Calculated properties

dehydrated a-SiO$_{2}$ (strained, exposed Si sites, 1.4 free OH nm⁻²), C atom (in C2H3O2; bonded to 2 O and C) of reacted acetic acid (split into C2H3O2 (on Si) and H (on O)), at a coverage of 0.69/nm²
functional: PBEsol ΔSCF on r²SCAN+rVV10 geometries
remark: its lab check passed, but had no case like this; one small patch, and a learned potential made the glass; the surface is metastable, as it has a lower form; other products may be lower; less sure, as electrons probably drifted into a level that the hole pulls down
binding energy E$_{b}$ of the carbon 1s level with respect to the vacuum level of the surface without adsorbates (calibrated to one measured line): 295.04 eV

thermal ALD of PtSi on Si-terminated PtSi(011) (axes b < a < c) from Pt(PF3)4, then SiH3N(CH3)2, doses: 10 Pa for 2 s then 100 Pa for 10 s, with 5 s purges
functional: a mean-field microkinetic model on optB88-vdW//rev-vdW-DF2 (worse than guessing on published processes)
remark: this model missed its lab check; growth from the precursor alone may be false; saturation is unsure, as dense layers rebuild the surface; no growth of PtSi, with solid Si3N4 favoured; that may be false, as this functional puts deposition too far uphill
net per-cycle Pt growth at 100 °C: 0.00 atoms/nm²
net per-cycle Si growth at 100 °C: 0.00 atoms/nm²

pristine iridium (111) substrate, surface Ir atom (bonded to 9 Ir, and to N of the adsorbate; 0.1 Å above the adsorbate-free surface's top heavy atom; one of 3 alike) beside the adsorbed product of the step NMe2* → NMe* + CH3* (earlier: NMe2 is adsorbed alone), at a coverage of 0.98/nm²
functional: r²SCAN ΔSCF on r²SCAN+rVV10 geometries
remark: its lab check passed, but had no case like this; the product may have lower forms
E$_{B}$(Ir 4f7/2) (E$_{F}$ = 0, calibrated to one experimental line): 60.58 eV
Ir 4f7/2 binding energy shift relative to the substrate peak: -0.23 eV
initial-state part of BE(Ir 4f7/2) − BE(substrate Ir 4f7/2): -0.30 eV
final-state contribution to the Ir 4f7/2 core-level shift relative to the substrate peak: 0.07 eV

monoclinic HfO2 (P21/c), B on Hf's site, in the growth that favours it most, with chemical potentials relative to the elements of -4.8 eV for B and -9.21 eV for Hf
functional: r²SCAN with HSE06 band edges
remark: not checked against measurements
defect formation energy at the valence band maximum (q = +3): 1.07 eV
defect formation energy at the valence band maximum (q = +2): 1.92 eV
defect formation energy at the valence band maximum (q = +1): 2.75 eV
defect formation energy at the valence band maximum (q = -1): 4.04 eV
formation energy (E$_{F}$ = E$_{g}$/2): 1.20 eV

clean GaAs(001)-β2(2×4), reaction CBr4(g) → CBr3* + Br* (dissociative adsorption; CBr3 goes to the As atom and Br to the Ga atom) at a threefold atom at the trench's edge and the dimer atom that it bears (bare Ga and bare As), 2.55 nm² cell
functional: r²SCAN+rVV10
C-As internuclear distance across the new bond in the optimized product structure: 2.00 angstrom
Br-Ga internuclear distance across the new bond in the optimized product structure: 2.33 angstrom

dimolybdenum nitride (Mo$_{2}$N) (I4$_{1}$/amd, No. 141), W$_{i}$
functional: optB86b-vdW on r²SCAN geometries
remark: not checked against measurements; the host's order may not be its lowest; the perfect host can distort, which makes this less sure; a lower, rearranged form of the interstitial may be missing; it pushes an atom of Mo off its site
solution energy of W relative to bulk W: 6.72 eV

aqueous half-reaction [MoOF5(OH)]²⁻ + e⁻ ⇌ [MoOF5(OH)]³⁻
functional: ωB97M-V/SMD//B3LYP-D4 with 12 explicit outer waters
remark: the method's mean absolute error on like measurements is 0.19 V
standard potential E° vs. SHE: -0.16 V

slab of Si(110) whose top-layer atoms are each capped with one H, etch step (*Si)(*SiH)SiCl2 + HCl(g) → (*SiH)SiCl3 + *SiH (HCl breaking the Si-Si back bond; once the site has reacted with 1 HCl), 1.25 nm² supercell
functional: r²SCAN+rVV10
remark: so low a frequency is only rough
TS imag. freq. (lower limit): 75 cm⁻¹

H_i defect in amorphous Ga-Zn oxide, cation ratio Ga:Zn = 1:5, 150-atom cell, configuration 3
functional: r²SCAN
remark: a learned potential made the glass; the activation energy is too high, to judge by measurements
percolation threshold energy for long-range hopping above the most stable site, charge state +1: 0.95 eV

gaseous SnHBr3, name: tribromohydridotin
functional: ωB97X-D3(BJ)
zero-point vibrational energy: 0.265 eV
harmonic wavenumber of the lowest-frequency vibration: 72 cm⁻¹
highest harmonic vibrational frequency: 2039 cm⁻¹

In$_{2}$O$_{3}$ in the amorphous phase, In atom (bonded to 5 O; 3.83 Å from the defect) at interstitial H (charge -1; as H on metal; nearest metals In at 1.8 Å, In at 2.0 Å, In at 2.5 Å, In at 3.3 Å and In at 3.7 Å)
functional: r²SCAN
remark: not checked against measurements; a learned potential made the glass; usually not the lowest form at this charge; without the cell's charged background, about 0.2 eV higher per unit of positive charge; with the core hole its sign may differ
In 1s BE shift (initial state only) vs. mean In BE of the defect-free film: 0.23 eV
change in the atom's initial-state In 1s binding energy on introducing the defect: -0.06 eV

a-InGaZnO$_{4}$ (cooling rate 3 K/ps), In atom (with a share of the trapped electrons; neighbours O at 2.12, 2.22, 2.27 and 2.28 Å; nearest metal In at 2.82 Å; 4.11 Å from the defect) at interstitial H (charge -1; as a hydroxyl; nearest metals In at 2.3 Å, Ga at 2.5 Å, In at 2.5 Å, Ga at 2.8 Å and Zn at 3.0 Å)
functional: HSE06 ΔSCF on r²SCAN geometries
remark: not checked against measurements; a learned potential made the glass; metals trap two of the electrons, and in HSE06 such forms are almost never as stable as charge +1; without the cell's charged background, about 0.2 eV higher per unit of positive charge
In 3d binding energy relative to the average for indium in the defect-free film: -0.86 eV

In-Ga-Zn oxide (amorphous, 5:1:3 metal atomic ratio), O atom (bonded to 3 In and 1 Zn at 1.92 to 2.23 Å), defect-free, melt-quenched sample 2
functional: LAK on r²SCAN geometries
remark: such values missed their lab check; a learned potential made the glass
¹⁷O NMR quadrupolar coupling parameter C_Q: 0.80 MHz

gas-phase ion-pair formation e⁻ + HfCl4(py) → HfCl4⁻ + pyridine⁺ + e⁻, py: pyridine
functional: r²SCAN-D4//ωB97X-D3(BJ)
remark: not checked against measurements
thermochemical threshold at 0 K: 8.67 eV

isolated neutral He–Cs atom pair, most stable electronic state found, E = 0 for the dissociated atoms
functional: scalar-relativistic MP2
remark: not checked against measurements
pair interaction energy at an interatomic distance of 2.6 Å: 0.253 eV
pair interaction energy at an interatomic distance of 2.8 Å: 0.168 eV
pair interaction energy at an interatomic distance of 3 Å: 0.121 eV
pair interaction energy at an interatomic distance of 3.25 Å: 0.087 eV
pair interaction energy at an interatomic distance of 3.5 Å: 0.064 eV

ligand exchange between In(CH$_{3}$)$_{3}$ and SiH$_{3}$N(CH$_{3}$)$_{2}$ to give In(N(CH$_{3}$)$_{2}$)(CH$_{3}$)$_{2}$ and SiH$_{3}$CH$_{3}$ in the gas phase
functional: PBE0-D3(BJ)//ωB97X-D3(BJ)
remark: not checked against measurements
heat of reaction ΔH at 298 K: 3.0 kJ/mol